Relaxed structures from a DFT study of the reaction O-H* + Ti(OEt)4 → O-Ti(OEt)3* + EtOH (first ligand exchange) on hydroxylated α-Al2O3(0001), with 15.3 bridging OH per nm²

They can include metastable forms, forms that only their symmetry keeps from distorting, and reference structures, such as a clean host or a free molecule. Many lattices were held, and may come from another functional. Learned potentials proposed many of the starting structures, and made any amorphous part.

A free molecule (8 C, 20 H, 4 O and 1 Ti atoms), relaxed in r2SCAN+rVV10:
33
pbc="F F F"
Ti -0.069 -0.021 -0.349
C -1.058 -3.485 -0.752
C -1.723 -2.336 -1.482
O -1.406 -1.093 -0.905
H 0.03 -3.377 -0.776
H -1.379 -3.51 0.292
H -1.322 -4.439 -1.218
H -1.422 -2.331 -2.539
H -2.815 -2.45 -1.455
C -1.08 2.957 -2.073
C -0.267 1.833 -2.685
O 0.409 1.087 -1.698
H -1.581 3.538 -2.853
H -0.433 3.629 -1.503
H -1.842 2.557 -1.398
H -0.92 1.165 -3.265
H 0.485 2.237 -3.375
C 1.236 -1.924 2.348
C 2.133 -1.499 1.202
O 1.401 -0.938 0.141
H 0.521 -2.681 2.013
H 0.673 -1.069 2.732
H 1.829 -2.346 3.164
H 2.872 -0.762 1.547
H 2.692 -2.361 0.813
C 1.144 2.31 1.844
C -0.359 2.152 1.706
O -0.706 0.969 1.026
H 1.569 1.468 2.396
H 1.386 3.231 2.382
H 1.618 2.353 0.859
H -0.833 2.125 2.696
H -0.783 3.01 1.165

A slab (49 Al, 8 C, 41 H, 88 O and 1 Ti atoms), relaxed in r2SCAN+rVV10 with the first 35 atoms held:
187
Lattice="12.5758 0 0 -6.2879 10.891 0 0 0 27.5" pbc="T T F"
Al 0.001 0 6
Al 8.085 1.556 6
Al 3.594 3.112 6
Al -0.897 4.668 6
Al 7.187 6.224 6
Al 2.696 7.78 6
Al -1.796 9.335 6
O 11.002 0.59 6.137
O 1.299 1.069 6.137
O 3.871 1.453 6.137
O 6.511 2.146 6.137
O 9.383 2.625 6.137
O -0.621 3.009 6.137
O 2.019 3.702 6.137
O 4.892 4.181 6.137
O 7.464 4.565 6.137
O -2.472 5.258 6.137
O 0.401 5.737 6.137
O 2.972 6.121 6.137
O 5.612 6.814 6.137
O -4.091 7.293 6.137
O -1.519 7.677 6.137
O 1.121 8.369 6.137
O 3.994 8.848 6.137
O 6.565 9.233 6.137
O -3.37 9.925 6.137
O -0.498 10.404 6.137
O 2.074 10.788 6.137
Al 5.39 1.038 7.002
Al 0.899 2.594 7.002
Al 8.984 4.149 7.002
Al 4.492 5.705 7.002
Al 0.001 7.261 7.002
Al -4.49 8.817 7.002
Al 3.594 10.373 7.002
Al 2.695 0.518 7.281
Al 10.78 2.073 7.28
Al 6.291 3.631 7.279
Al 1.797 5.188 7.277
Al -2.695 6.743 7.278
Al 5.391 8.299 7.282
Al 0.9 9.855 7.279
O 4.276 0.068 8.28
O 6.788 0.558 8.276
O 9.601 0.929 8.277
O -0.213 1.621 8.28
O 2.297 2.12 8.283
O 5.109 2.488 8.279
O 7.87 3.176 8.277
O 10.38 3.669 8.272
O 0.619 4.043 8.28
O 3.378 4.734 8.278
O 5.887 5.224 8.277
O 8.699 5.599 8.275
O -1.118 6.292 8.271
O 1.399 6.782 8.277
O 4.205 7.153 8.282
O 6.972 7.847 8.277
O -3.093 8.34 8.277
O -0.284 8.712 8.277
O 2.481 9.4 8.28
O 4.992 9.891 8.281
O -4.773 10.269 8.279
Al 3.6 3.114 9.14
Al -0.905 4.667 9.141
Al 8.09 1.551 9.15
Al 7.189 6.224 9.15
Al 2.694 7.78 9.156
Al -1.799 9.336 9.152
Al -6.284 10.89 9.156
Al 5.393 1.033 9.608
Al 0.899 2.594 9.613
Al 8.977 4.147 9.608
Al 4.497 5.708 9.604
Al -0.008 7.274 9.597
Al -4.493 8.818 9.611
Al 3.596 10.366 9.611
O 0.189 5.634 10.428
O 5.804 6.709 10.449
O 8.365 0.115 10.461
O 11.19 0.473 10.467
O 1.116 0.966 10.469
O 3.865 1.671 10.458
O 6.699 2.028 10.461
O 9.2 2.514 10.458
O -0.623 3.232 10.452
O 2.222 3.611 10.483
O 4.697 4.072 10.471
O 7.461 4.786 10.455
O -2.291 5.141 10.459
O 2.969 6.318 10.475
O 8.301 7.185 10.46
O -1.521 7.902 10.459
O 1.312 8.253 10.459
O 3.807 8.729 10.471
O 6.569 9.458 10.467
O -3.186 9.815 10.469
O -0.681 10.295 10.461
Al 1.732 5.202 11.327
Al 2.693 0.513 11.41
Al 10.782 2.07 11.384
Al 6.305 3.622 11.396
Al -2.695 6.738 11.383
Al 5.4 8.292 11.397
Al 0.906 9.845 11.384
Al 12.555 0.019 11.727
Al 8.069 1.571 11.718
Al 3.609 3.088 11.693
Al -0.923 4.678 11.711
Al 7.17 6.236 11.717
Al 2.685 7.787 11.739
Al -1.814 9.356 11.717
O 0.644 4.23 12.527
O 6.009 5.118 12.531
H 4.072 5.286 12.529
O 1.554 6.637 12.545
O 6.948 0.432 12.604
O 9.61 1.094 12.564
O -0.42 1.548 12.622
O 2.443 2.035 12.585
H 0.331 2.169 12.632
O 5.134 2.643 12.564
O 7.67 3.092 12.615
O -2.04 3.55 12.601
H 8.412 3.72 12.644
O 8.713 5.762 12.551
O -1.317 6.208 12.612
H -0.575 6.839 12.614
O 4.233 7.308 12.55
O 6.772 7.755 12.627
O -2.942 8.223 12.6
O -0.275 8.872 12.569
O 2.272 9.307 12.633
O 5.145 9.773 12.607
O -4.768 10.451 12.582
O -2.215 10.876 12.62
H 4.811 0.62 12.659
O 3.328 4.66 12.749
H 7.532 8.363 12.657
H 3.03 9.919 12.656
H 7.35 0.156 13.432
H -1.644 3.273 13.433
H -2.565 7.936 13.436
H 5.517 9.469 13.441
H 9.776 1.364 13.468
H 2.638 1.901 13.52
H 5.321 2.901 13.477
H 0.799 4.498 13.453
H 6.065 4.896 13.47
H 8.854 5.982 13.472
H 1.53 6.423 13.487
H 4.394 7.354 13.498
H -0.125 9.179 13.465
H -4.616 10.716 13.491
Ti 3.336 4.648 14.74
H 3.227 0.321 14.874
H 7.839 4.458 14.926
H -1.182 4.866 14.88
O 1.497 5.135 14.93
H 3.842 9.001 14.879
O 5.161 4.206 15.009
H 7.108 6.073 15.144
H -0.43 3.284 15.239
O 3.789 6.322 15.44
O 2.857 2.996 15.459
H 2.056 7.449 15.544
C -0.653 4.28 15.639
C 7.319 5.114 15.632
C 2.975 0.632 15.894
H 4.615 2.032 15.945
C 3.786 8.677 15.922
H 1.888 0.632 16.026
C 0.636 4.973 16.038
C 3.039 7.36 16.031
C 6.025 4.468 16.095
C 3.544 2.009 16.193
H 4.798 8.58 16.326
H -1.307 4.162 16.508
H 7.975 5.298 16.488
H 0.413 5.96 16.468
H 3.262 9.458 16.481
H 6.245 3.524 16.615
H -2.885 10.779 16.574
H 1.149 4.38 16.81
H 5.515 5.135 16.805
H 2.858 7.118 17.09
H 3.447 2.229 17.267

A slab (49 Al, 8 C, 41 H, 88 O and 1 Ti atoms), relaxed in r2SCAN+rVV10 with the first 35 atoms held:
187
Lattice="12.5758 0 0 -6.2879 10.891 0 0 0 27.5" pbc="T T F"
Al 0.001 0 6
Al 8.085 1.556 6
Al 3.594 3.112 6
Al -0.897 4.668 6
Al 7.187 6.224 6
Al 2.696 7.78 6
Al -1.796 9.335 6
O 11.002 0.59 6.137
O 1.299 1.069 6.137
O 3.871 1.453 6.137
O 6.511 2.146 6.137
O 9.383 2.625 6.137
O -0.621 3.009 6.137
O 2.019 3.702 6.137
O 4.892 4.181 6.137
O 7.464 4.565 6.137
O -2.472 5.258 6.137
O 0.401 5.737 6.137
O 2.972 6.121 6.137
O 5.612 6.814 6.137
O -4.091 7.293 6.137
O -1.519 7.677 6.137
O 1.121 8.369 6.137
O 3.994 8.848 6.137
O 6.565 9.233 6.137
O -3.37 9.925 6.137
O -0.498 10.404 6.137
O 2.074 10.788 6.137
Al 5.39 1.038 7.002
Al 0.899 2.594 7.002
Al 8.984 4.149 7.002
Al 4.492 5.705 7.002
Al 0.001 7.261 7.002
Al -4.49 8.817 7.002
Al 3.594 10.373 7.002
Al 2.696 0.519 7.281
Al 10.78 2.074 7.28
Al 6.289 3.63 7.28
Al 1.797 5.186 7.279
Al -2.694 6.742 7.278
Al 5.391 8.3 7.28
Al 0.899 9.855 7.279
O 4.278 0.067 8.279
O 6.789 0.559 8.277
O 9.599 0.931 8.278
O -0.215 1.622 8.278
O 2.296 2.118 8.281
O 5.107 2.488 8.279
O 7.868 3.178 8.279
O 10.379 3.67 8.273
O 0.617 4.042 8.277
O 3.377 4.733 8.279
O 5.886 5.225 8.278
O 8.697 5.599 8.274
O -1.115 6.291 8.274
O 1.4 6.78 8.278
O 4.203 7.152 8.281
O 6.972 7.847 8.276
O -3.09 8.34 8.276
O -0.28 8.71 8.277
O 2.481 9.402 8.278
O 4.992 9.893 8.279
O -4.771 10.268 8.275
Al -0.9 4.665 9.145
Al 7.186 6.224 9.146
Al 2.694 7.78 9.147
Al -1.791 9.336 9.15
Al 0.006 0.002 9.153
Al 8.086 1.554 9.154
Al 3.596 3.11 9.151
Al 5.389 1.038 9.613
Al 0.896 2.593 9.615
Al 8.974 4.149 9.608
Al 4.488 5.699 9.604
Al -0.001 7.261 9.603
Al -4.485 8.822 9.604
Al 3.593 10.372 9.608
O 0.199 5.626 10.445
O 5.798 6.715 10.449
O 8.365 0.118 10.464
O 11.185 0.472 10.469
O 1.109 0.96 10.46
O 3.865 1.674 10.461
O 6.694 2.034 10.467
O 9.194 2.518 10.46
O -0.63 3.23 10.454
O 2.208 3.608 10.477
O 4.687 4.072 10.472
O 7.456 4.792 10.458
O -2.294 5.146 10.458
O 2.967 6.314 10.483
O 8.305 7.187 10.453
O -1.514 7.902 10.459
O 1.316 8.253 10.457
O 3.81 8.733 10.463
O 6.573 9.463 10.454
O -3.18 9.814 10.465
O -0.674 10.296 10.463
Al 2.694 0.511 11.407
Al 10.776 2.07 11.385
Al 6.282 3.637 11.4
Al 1.755 5.173 11.384
Al -2.691 6.745 11.379
Al 5.415 8.315 11.367
Al 0.916 9.842 11.385
Al 12.554 0.021 11.726
Al 8.059 1.583 11.722
Al 3.581 3.108 11.716
Al -0.938 4.683 11.709
Al 7.188 6.245 11.71
Al 2.693 7.771 11.711
Al -1.806 9.358 11.713
H 4.545 6.381 12.444
O 2.418 1.993 12.546
O 5.993 5.161 12.521
O 6.959 0.425 12.613
O 9.601 1.1 12.57
O -0.426 1.545 12.624
H 0.328 2.163 12.63
O 5.12 2.66 12.574
O 7.65 3.106 12.62
O 10.52 3.552 12.602
O 0.593 4.225 12.56
O 8.718 5.765 12.554
O -1.322 6.215 12.614
O 1.554 6.648 12.554
H -0.579 6.844 12.608
O 4.262 7.311 12.578
O 6.789 7.772 12.603
O -2.937 8.227 12.596
H 7.545 8.385 12.631
O -0.266 8.873 12.574
O 2.301 9.286 12.63
O 5.14 9.76 12.596
H 3.054 9.904 12.643
O -4.774 10.431 12.576
O -2.211 10.869 12.621
H 4.802 0.626 12.663
H 8.391 3.735 12.658
O 3.171 4.579 12.773
H 7.377 0.153 13.435
H -1.643 3.278 13.426
H -2.558 7.939 13.431
H 5.523 9.401 13.403
H 9.767 1.39 13.468
H 2.563 1.95 13.501
H 5.317 2.906 13.485
H 0.73 4.517 13.473
H 5.985 4.947 13.465
H 8.858 6 13.471
H 1.498 6.476 13.5
H -0.139 9.207 13.463
H -4.612 10.715 13.477
H 4.044 7.099 14.054
Ti 3.26 4.633 14.553
H 3.301 0.236 14.881
H 3.912 9.435 14.908
O 5.075 4.414 15.019
H -1.104 4.873 14.992
O 1.536 5.234 15.045
O 3.763 6.7 14.962
H 7.717 4.656 15.107
H 7.009 6.291 15.086
H 2.032 7.85 15.129
O 2.877 2.915 15.169
H -0.325 3.283 15.228
C -0.564 4.241 15.705
C 7.167 5.396 15.698
C 2.966 7.659 15.673
H 4.637 2.079 15.836
C 3.042 0.621 15.874
C 3.738 8.944 15.869
H 1.956 0.593 16.008
C 3.556 2.039 16.041
C 5.833 4.819 16.137
C 0.715 4.926 16.151
H 4.699 8.749 16.353
H 3.167 9.633 16.499
H -1.214 4.046 16.563
H 7.772 5.669 16.568
H 2.711 7.197 16.631
H -2.793 10.852 16.62
H 5.276 5.575 16.712
H 0.476 5.857 16.687
H 5.993 3.953 16.797
H 1.26 4.273 16.849
H 3.408 2.373 17.081

A slab (49 Al, 8 C, 41 H, 88 O and 1 Ti atoms), relaxed in r2SCAN+rVV10 with the first 35 atoms held:
187
Lattice="12.5758 0 0 -6.2879 10.891 0 0 0 27.5" pbc="T T F"
Al 0.001 0 6
Al 8.085 1.556 6
Al 3.594 3.112 6
Al -0.897 4.668 6
Al 7.187 6.224 6
Al 2.696 7.78 6
Al -1.796 9.335 6
O 11.002 0.59 6.137
O 1.299 1.069 6.137
O 3.871 1.453 6.137
O 6.511 2.146 6.137
O 9.383 2.625 6.137
O -0.621 3.009 6.137
O 2.019 3.702 6.137
O 4.892 4.181 6.137
O 7.464 4.565 6.137
O -2.472 5.258 6.137
O 0.401 5.737 6.137
O 2.972 6.121 6.137
O 5.612 6.814 6.137
O -4.091 7.293 6.137
O -1.519 7.677 6.137
O 1.121 8.369 6.137
O 3.994 8.848 6.137
O 6.565 9.233 6.137
O -3.37 9.925 6.137
O -0.498 10.404 6.137
O 2.074 10.789 6.137
Al 5.391 1.038 7.002
Al 0.899 2.594 7.002
Al 8.984 4.149 7.002
Al 4.492 5.705 7.002
Al 0.001 7.261 7.002
Al -4.491 8.817 7.002
Al 3.594 10.373 7.002
Al 2.696 0.519 7.28
Al 10.78 2.074 7.279
Al 6.29 3.631 7.279
Al 1.798 5.186 7.278
Al -2.695 6.743 7.278
Al 5.391 8.298 7.28
Al 0.9 9.855 7.278
O 4.277 0.069 8.278
O 6.789 0.559 8.276
O 9.6 0.929 8.277
O -0.215 1.621 8.278
O 2.295 2.12 8.282
O 5.11 2.489 8.28
O 7.869 3.177 8.279
O 10.379 3.67 8.273
O 0.617 4.043 8.28
O 3.378 4.732 8.279
O 5.888 5.223 8.278
O 8.698 5.599 8.278
O -1.118 6.292 8.273
O 1.398 6.781 8.277
O 4.205 7.152 8.278
O 6.975 7.848 8.275
O -3.091 8.341 8.277
O -0.283 8.712 8.276
O 2.481 9.399 8.278
O 4.992 9.891 8.279
O -4.772 10.268 8.278
Al 8.088 1.554 9.15
Al 3.6 3.112 9.149
Al -0.905 4.666 9.143
Al 2.695 7.775 9.15
Al -1.795 9.339 9.149
Al 0.004 -0.001 9.152
Al 7.186 6.224 9.151
Al 5.392 1.042 9.61
Al 0.897 2.594 9.61
Al 8.974 4.148 9.611
Al 4.497 5.703 9.611
Al -0.007 7.268 9.597
Al -4.49 8.818 9.608
Al 3.594 10.364 9.606
O 0.188 5.631 10.434
O 5.81 6.717 10.437
O 8.366 0.113 10.459
O 11.189 0.469 10.464
O 1.111 0.964 10.463
O 3.863 1.677 10.452
O 6.702 2.03 10.466
O 9.203 2.514 10.458
O -0.626 3.229 10.455
O 2.211 3.61 10.482
O 4.69 4.077 10.484
O 7.46 4.785 10.467
O -2.291 5.141 10.463
O 2.966 6.315 10.473
O 8.305 7.189 10.463
O -1.517 7.905 10.461
O 1.309 8.253 10.456
O 3.805 8.727 10.463
O 6.57 9.455 10.464
O -3.186 9.815 10.468
O -0.68 10.299 10.46
Al 1.734 5.19 11.347
Al 2.694 0.521 11.397
Al 10.783 2.066 11.379
Al 6.303 3.625 11.427
Al -2.687 6.744 11.383
Al 5.398 8.286 11.377
Al 0.907 9.845 11.379
Al 12.553 0.01 11.72
Al 8.073 1.567 11.713
Al 3.585 3.118 11.711
Al -0.933 4.677 11.714
Al 7.185 6.238 11.717
Al 2.678 7.784 11.723
Al -1.815 9.359 11.713
O 5.125 2.639 12.543
O 0.62 4.221 12.539
O 6.093 5.101 12.545
O 8.735 5.769 12.548
O 1.539 6.646 12.539
O 4.227 7.282 12.53
O 6.958 0.427 12.613
H 4.815 0.625 12.632
O 9.615 1.086 12.561
O -0.417 1.537 12.623
O 2.437 2.013 12.577
H 0.343 2.149 12.629
O 7.677 3.066 12.629
O -2.034 3.542 12.619
H 3.871 5.346 12.611
O -1.307 6.213 12.617
H -0.548 6.822 12.601
O 6.764 7.752 12.633
O -2.934 8.227 12.609
O -0.276 8.884 12.575
O 2.277 9.302 12.627
O 5.136 9.761 12.594
H 3.04 9.908 12.65
O -4.771 10.442 12.581
O -2.211 10.881 12.616
H 8.401 3.712 12.676
H 7.515 8.372 12.666
O 3.235 4.624 12.809
H 7.397 0.135 13.418
H -1.592 3.236 13.416
H 0.798 4.52 13.445
H 5.631 5.239 13.382
H -2.521 7.922 13.423
H 5.504 9.461 13.43
H 9.765 1.388 13.458
H 2.775 1.874 13.472
H 5.264 2.801 13.478
H 8.877 5.984 13.47
H 1.631 6.388 13.466
H 4.416 7.354 13.468
H -0.138 9.246 13.452
H -4.635 10.772 13.471
O 4.755 5.641 14.835
H 3.325 0.047 14.859
O 1.522 5.227 14.902
H 0.01 7.427 14.884
O 3.594 2.738 15.003
H 6.995 4.178 15.009
Ti 3.264 4.547 15.057
H 6.491 6.643 15.168
H -0.425 5.07 15.513
C 5.867 5.897 15.679
C 3.131 0.518 15.829
H 5.031 1.535 15.83
C 0.506 5.563 15.829
H 2.066 0.756 15.919
C 6.666 4.635 15.949
C 0.303 7.064 15.873
C 3.967 1.776 15.97
H 1.226 7.57 16.171
H 6.059 3.907 16.499
H 7.552 4.864 16.55
H 5.51 6.341 16.619
H -0.485 7.322 16.588
H -2.898 10.694 16.616
O 3.293 4.648 16.848
H 0.777 5.172 16.82
H 3.853 2.214 16.972
H 3.666 7.053 17.981
C 3.567 4.907 18.195
H 4.642 4.767 18.376
H 2.072 6.446 18.452
C 3.147 6.31 18.592
H 3.036 4.166 18.81
H 3.387 6.495 19.642

A slab (49 Al, 8 C, 41 H, 88 O and 1 Ti atoms), relaxed in r2SCAN+rVV10 with the first 35 atoms held:
187
Lattice="12.5758 0 0 -6.2879 10.891 0 0 0 27.5" pbc="T T F"
Al 0.001 0 6
Al 8.085 1.556 6
Al 3.594 3.112 6
Al -0.897 4.668 6
Al 7.187 6.224 6
Al 2.696 7.78 6
Al -1.796 9.335 6
O 11.002 0.59 6.137
O 1.299 1.069 6.137
O 3.871 1.453 6.137
O 6.511 2.146 6.137
O 9.383 2.625 6.137
O -0.621 3.009 6.137
O 2.019 3.702 6.137
O 4.892 4.181 6.137
O 7.464 4.565 6.137
O -2.472 5.258 6.137
O 0.401 5.737 6.137
O 2.972 6.121 6.137
O 5.612 6.814 6.137
O -4.091 7.293 6.137
O -1.519 7.677 6.137
O 1.121 8.369 6.137
O 3.994 8.848 6.137
O 6.565 9.233 6.137
O -3.37 9.925 6.137
O -0.498 10.404 6.137
O 2.074 10.789 6.137
Al 5.391 1.038 7.002
Al 0.899 2.594 7.002
Al 8.984 4.149 7.002
Al 4.492 5.705 7.002
Al 0.001 7.261 7.002
Al -4.491 8.817 7.002
Al 3.594 10.373 7.002
Al 2.695 0.518 7.28
Al 10.78 2.074 7.279
Al 6.29 3.631 7.278
Al 1.798 5.187 7.278
Al -2.695 6.743 7.277
Al 5.39 8.299 7.281
Al 0.9 9.855 7.279
O 4.277 0.066 8.277
O 6.788 0.558 8.276
O 9.6 0.931 8.277
O -0.214 1.622 8.279
O 2.295 2.119 8.28
O 5.109 2.49 8.279
O 7.87 3.178 8.278
O 10.38 3.671 8.274
O 0.618 4.043 8.279
O 3.378 4.732 8.278
O 5.887 5.223 8.279
O 8.698 5.599 8.277
O -1.118 6.291 8.274
O 1.399 6.782 8.277
O 4.206 7.153 8.281
O 6.972 7.847 8.276
O -3.093 8.338 8.276
O -0.283 8.711 8.277
O 2.48 9.401 8.279
O 4.992 9.892 8.28
O -4.773 10.268 8.278
Al 8.089 1.553 9.15
Al 3.599 3.112 9.143
Al -0.901 4.667 9.143
Al 7.185 6.223 9.146
Al -1.796 9.335 9.148
Al 2.695 7.779 9.158
Al -6.285 10.89 9.155
Al 5.392 1.036 9.606
Al 0.897 2.593 9.61
Al 8.976 4.148 9.607
Al 4.492 5.709 9.61
Al -0.003 7.267 9.6
Al -4.493 8.818 9.607
Al 3.595 10.368 9.612
O 3.86 1.67 10.443
O 0.196 5.63 10.438
O 8.364 0.121 10.46
O 11.19 0.478 10.465
O 1.115 0.964 10.464
O 6.7 2.032 10.459
O 9.198 2.52 10.461
O -0.624 3.231 10.454
O 2.213 3.607 10.482
O 4.69 4.079 10.483
O 7.458 4.787 10.461
O -2.293 5.14 10.466
O 2.966 6.315 10.471
O 5.806 6.709 10.452
O 8.304 7.186 10.458
O -1.518 7.899 10.461
O 1.31 8.252 10.46
O 3.804 8.733 10.467
O 6.569 9.459 10.463
O -3.182 9.809 10.464
O -0.681 10.297 10.462
Al 2.698 0.508 11.391
Al 10.782 2.07 11.381
Al 6.295 3.622 11.397
Al 1.754 5.195 11.353
Al -2.692 6.736 11.38
Al 5.396 8.305 11.4
Al 0.908 9.847 11.379
Al -0.013 0.023 11.729
Al 8.064 1.578 11.717
Al 3.574 3.092 11.703
Al -0.92 4.678 11.71
Al 7.172 6.246 11.703
Al 2.688 7.785 11.739
Al -1.813 9.351 11.714
O 5.126 2.634 12.52
O 0.635 4.223 12.54
O 6.946 0.439 12.61
H 4.822 0.602 12.637
O 9.605 1.109 12.568
O -0.412 1.552 12.625
O 2.434 1.991 12.575
H 0.343 2.169 12.632
O 7.658 3.101 12.622
O -2.029 3.55 12.618
H 4.069 5.121 12.633
O 5.998 5.133 12.555
O 8.704 5.761 12.563
O -1.313 6.207 12.618
O 1.554 6.643 12.552
H -0.563 6.829 12.613
O 4.231 7.423 12.568
O 6.777 7.759 12.625
O -2.933 8.214 12.608
O -0.275 8.876 12.572
O 2.264 9.317 12.621
O 5.137 9.803 12.586
H 3.037 9.909 12.648
O -4.758 10.424 12.564
O -2.214 10.87 12.624
H 8.402 3.728 12.658
H 7.527 8.379 12.652
O 3.258 4.594 12.806
H 4.502 6.834 13.28
H 7.38 0.142 13.416
H -1.589 3.233 13.413
H -2.515 7.922 13.423
H 5.412 9.459 13.439
H 9.757 1.4 13.467
H 2.808 1.857 13.456
H 5.207 2.726 13.473
H 0.783 4.523 13.451
H 6.21 4.932 13.471
H 8.844 6.045 13.466
H 1.662 6.385 13.476
H -0.125 9.204 13.46
H -4.57 10.689 13.465
H -1.223 4.974 14.883
O 1.489 5.226 14.921
O 4.578 5.849 14.86
O 3.703 2.793 14.954
H 3.493 8.302 14.96
Ti 3.24 4.592 15.058
H 5.828 7.405 15.236
H 1.627 1.128 15.261
H 4.133 0.89 15.533
H 0.312 6.77 15.567
C 4.968 6.913 15.713
C -0.717 4.897 15.849
C 0.547 5.733 15.849
C 3.592 1.765 15.919
C 3.839 7.906 15.92
H -0.478 3.847 16.05
C 2.141 1.409 16.186
H 2.991 7.426 16.42
H 4.173 8.742 16.544
H 1.61 2.266 16.611
H -1.403 5.248 16.626
H 5.304 6.498 16.674
H 1.005 5.751 16.847
H 2.069 0.574 16.889
H 4.08 2.084 16.851
O 3.239 4.639 16.853
C 3.375 4.914 18.216
H 3.161 5.979 18.392
H 4.419 4.74 18.515
H 1.405 4.21 18.757
H 2.681 2.991 18.916
C 2.446 4.05 19.049
H 2.55 4.297 20.11

A slab (49 Al, 8 C, 41 H, 88 O and 1 Ti atoms), relaxed in r2SCAN+rVV10 with the first 35 atoms held:
187
Lattice="12.5758 0 0 -6.2879 10.891 0 0 0 27.5" pbc="T T F"
Al 0.001 0 6
Al 8.085 1.556 6
Al 3.594 3.112 6
Al -0.897 4.668 6
Al 7.187 6.224 6
Al 2.696 7.78 6
Al -1.796 9.335 6
O 11.002 0.59 6.137
O 1.299 1.069 6.137
O 3.871 1.453 6.137
O 6.511 2.146 6.137
O 9.383 2.625 6.137
O -0.621 3.009 6.137
O 2.019 3.702 6.137
O 4.892 4.181 6.137
O 7.464 4.565 6.137
O -2.472 5.258 6.137
O 0.401 5.737 6.137
O 2.972 6.121 6.137
O 5.612 6.814 6.137
O -4.091 7.293 6.137
O -1.519 7.677 6.137
O 1.121 8.369 6.137
O 3.994 8.848 6.137
O 6.565 9.233 6.137
O -3.37 9.925 6.137
O -0.498 10.404 6.137
O 2.074 10.789 6.137
Al 5.391 1.038 7.002
Al 0.899 2.594 7.002
Al 8.984 4.149 7.002
Al 4.492 5.705 7.002
Al 0.001 7.261 7.002
Al -4.491 8.817 7.002
Al 3.594 10.373 7.002
Al 2.695 0.519 7.279
Al 10.78 2.075 7.279
Al 6.29 3.631 7.279
Al 1.797 5.186 7.278
Al -2.695 6.742 7.279
Al 5.391 8.299 7.279
Al 0.899 9.855 7.277
O 4.276 0.067 8.277
O 6.788 0.558 8.275
O 9.6 0.931 8.277
O -0.215 1.622 8.277
O 2.295 2.12 8.281
O 5.109 2.489 8.278
O 7.869 3.177 8.279
O 10.379 3.671 8.275
O 0.618 4.045 8.283
O 3.379 4.734 8.275
O 5.888 5.224 8.278
O 8.699 5.599 8.28
O -1.116 6.29 8.279
O 1.398 6.78 8.278
O 4.207 7.153 8.278
O 6.972 7.846 8.278
O -3.093 8.337 8.277
O -0.283 8.711 8.276
O 2.48 9.401 8.276
O 4.992 9.893 8.277
O -4.773 10.267 8.277
Al 0.004 0.001 9.15
Al 8.087 1.553 9.149
Al 3.598 3.115 9.145
Al 2.694 7.778 9.145
Al -1.796 9.334 9.148
Al -0.902 4.664 9.153
Al 7.187 6.222 9.154
Al 5.389 1.038 9.606
Al 0.9 2.6 9.613
Al 8.977 4.15 9.61
Al 4.494 5.706 9.606
Al -0.006 7.265 9.604
Al -4.493 8.813 9.608
Al 3.593 10.368 9.605
O 3.86 1.674 10.445
O 8.365 0.12 10.458
O 11.186 0.471 10.467
O 1.109 0.963 10.46
O 6.7 2.03 10.46
O 9.199 2.519 10.463
O -0.629 3.227 10.451
O 2.223 3.614 10.481
O 4.692 4.08 10.472
O 7.459 4.784 10.464
O -2.289 5.139 10.473
O 0.198 5.632 10.457
O 2.971 6.322 10.468
O 5.804 6.705 10.453
O 8.301 7.184 10.466
O -1.519 7.902 10.462
O 1.308 8.258 10.454
O 3.808 8.733 10.456
O 6.565 9.454 10.462
O -3.184 9.81 10.461
O -0.683 10.3 10.459
Al 2.695 0.511 11.381
Al 10.783 2.07 11.376
Al 6.29 3.617 11.398
Al 1.76 5.206 11.372
Al -2.691 6.739 11.386
Al 5.396 8.288 11.388
Al 0.903 9.853 11.379
Al 12.553 0.007 11.719
Al 8.067 1.577 11.716
Al 3.592 3.109 11.704
Al -0.917 4.68 11.732
Al 7.167 6.231 11.724
Al 2.681 7.794 11.708
Al -1.816 9.359 11.714
O 5.12 2.625 12.534
O 0.645 4.248 12.52
O 6.007 5.114 12.55
O 4.223 7.315 12.538
O 6.954 0.437 12.608
O 9.612 1.1 12.566
O -0.41 1.538 12.623
O 2.419 2.012 12.552
H 0.368 2.122 12.581
O 7.662 3.091 12.629
O -2.024 3.542 12.624
O 8.712 5.76 12.564
O -1.321 6.209 12.628
O 1.557 6.665 12.562
H -0.553 6.808 12.648
O 6.769 7.754 12.63
O -2.937 8.223 12.609
H 7.53 8.362 12.646
O -0.277 8.889 12.571
O 2.286 9.321 12.61
O 5.142 9.769 12.607
H 3.045 9.931 12.63
O -4.765 10.43 12.557
O -2.228 10.879 12.618
H 4.789 0.634 12.655
H 8.396 3.729 12.659
H 4.008 5.242 12.65
O 3.263 4.617 12.819
H 7.372 0.15 13.425
H 5.207 2.946 13.447
H -1.597 3.233 13.428
H 0.971 4.013 13.402
H -2.517 7.926 13.422
H 5.531 9.455 13.427
H 9.757 1.401 13.464
H 2.629 1.825 13.47
H 6.096 4.864 13.475
H 8.873 6.013 13.473
H 1.856 6.476 13.463
H 4.317 7.455 13.481
H -0.157 9.216 13.464
H -4.557 10.641 13.467
H 1.591 8.666 14.678
O 1.755 3.467 14.877
O 4.996 3.909 14.892
H -0.588 4.771 15.038
O 2.907 6.369 15.024
Ti 3.241 4.553 15.069
H 0.109 2.344 15.284
H 6.681 2.865 15.357
H 0.487 7.475 15.398
H 7.179 5.311 15.523
C 1.348 8.122 15.595
C 0.683 3.16 15.748
C 5.977 3.55 15.849
C -0.203 4.37 15.982
C 2.543 7.297 16.032
H 3.404 7.952 16.23
C 6.711 4.776 16.356
H 1.078 8.833 16.383
H 0.364 5.164 16.479
H -1.052 4.108 16.621
H 1.091 2.792 16.7
H 5.503 3.01 16.68
O 3.265 4.453 16.866
H 6.02 5.462 16.855
H 2.319 6.755 16.961
H 7.495 4.493 17.064
C 3.542 4.64 18.223
H 3.852 5.682 18.391
H 4.391 4.004 18.51
H 1.482 4.94 18.796
H 2.044 3.268 18.952
C 2.332 4.313 19.079
H 2.555 4.485 20.135
